We ran RPBE + harmonic transition-state theory on rescaled r²SCAN geometries and vibrations on migration of the Cl interstitial in orthorhombic Mo₂C (molybdenum hemicarbide) (Pbcn, #60) (in the fastest direction, along [001], under 1 bar of Cl2, as if the solution stayed dilute and no compound formed) (remark: not checked against measurements; the lowest interstitial has a host atom off its site, which may take a high barrier to reach; in the undisturbed crystal it would dissolve less, bind to vacancies more strongly and perhaps move faster; the small cell strains the saddle, raising its energy; one saddle of the network is mostly a move of host atoms, with an assumed prefactor; reaching this path from the most stable site may cost more) and found that its base-10 logarithm of the permeability in atoms per meter per second at 100 °C is -64.1, its base-10 logarithm of the permeability in atoms per meter per second at 400 °C is -28.0 and its base-10 logarithm of the permeability in atoms per meter per second at 800 °C is -11.3. When migration of the O interstitial in orthorhombic ZrSi₂ (zirconium disilicide) (Cmcm, #63) (in the fastest direction, along [100], under 1 bar each of H2O and H2, as if the solution stayed dilute and no compound formed) is calculated with PBEsol + harmonic transition-state theory on rescaled r²SCAN geometries and vibrations (remark: not checked against measurements; an unconverged hop may be higher), the base-10 logarithm of the permeability in atoms per meter per second at 100 °C is -5.9, the base-10 logarithm of the permeability in atoms per meter per second at 400 °C is 5.8 and the base-10 logarithm of the permeability in atoms per meter per second at 800 °C is 11.4.